First-principles data

We ran GGA-PBE on Sr2ZrTiO6 (P4/mmm) and found that its formation energy is -3.2 eV/atom.
We ran PET-OMAD-S (machine-learned potential) on AlAsBiP (P3m1, no. 156) and found that its formation energy is 0.0 eV/atom.
We ran LDA on BiGeS4Sb (I-4m2, no. 119) and found that its formation energy is -0.3 eV/atom.
We ran vdW-DF-cx on zinc germanium nitride (R3m, no. 160) and found that its formation energy is -0.3 eV/atom.
We ran RPBE on AgMn (Pm-3m, no. 221) (remark: not the ground state) and found that its formation energy is 0.2 eV/atom.
When Pb2ZrTiO6 (Pmm2) (started as Pmm2) is calculated with GGA-PBE (remark: doubtful: it includes the strain energy of another functional's geometry), the formation energy is -2.4 eV/atom.
We ran GGA-PBE on Au2BiCl (R3m, no. 160) and found that its formation energy is 0.1 eV/atom.
When ordered Al0.25Sc0.5In0.125Ga0.125N (Cmmm, no. 65) is calculated with GGA-PBEsol, the formation energy is -1.3 eV/atom.
We ran rev-vdW-DF2 on hexagonal InNi2 (P6_3/mmc, no. 194) (remark: doubtful: it includes the strain energy of another functional's geometry) and found that its formation energy is 0.0 eV/atom.
When BiRh2 (Fm-3m, no. 225) is calculated with r²SCAN, the formation energy is 0.1 eV/atom.
We ran GGA-PBEsol on CoMnTe2 (P-3m1, no. 164) (remark: doubtful) and found that its formation energy is -0.1 eV/atom.
We ran r²SCAN on Ca2In2O5 (C2/c) and found that its formation energy is -2.3 eV/atom.